First-principles data

| compound | space group | case | method | average volume per atom [Å³/atom] |
|---|---|---|---|---|
| Nb3Mo3Al2 | R32 | ε_biax = -2% in the (0001) plane | PBEsol | 15.6 |
| In3GaAl2N6 | P3m1 | ε_biax = +0.5% in the (10-10) plane | r2SCAN | 13.2 |
| Ti3Mo2Cu5 | P3m1 | - | EAM (force field) | 15.1 |
| SrHF | F-43m | ε_biax = +0.75% in the (001) plane | LAK | 16.7 |